First-principles data

r2SCAN+rVV10 gives CF4 on a fluorinated bixbyite Y2O3(111) slab with 3.1 F in bridging sites per nm² (coverage 0.52 × 10¹⁴ cm⁻², molecular state) a shortest bond from adsorbate F to surface Y of 2.78 Å and a largest change in carbon-fluorine bond length on adsorption of -0.019 Å.
r2SCAN+rVV10 gives a polar o-phase (Pca21) Hf0.5Zr0.5O2 (001) layer between two grounded Ni (001) contacts (thickness: 6 cation planes, alloy: ordered, electrodes: fcc Ni strained to the film, model: abrupt single-domain, P reference: cubic fluorite, plane numbering: along P) (remark: not checked against measurements) a polar cation–anion offset (out of plane, cation plane no. 2) of 0.31 Å, a polar cation–anion offset (out of plane, cation plane no. 3) of 0.32 Å, a polar cation–anion offset (out of plane, cation plane no. 4) of 0.33 Å and a polar cation–anion offset (out of plane, cation plane no. 5) of 0.35 Å.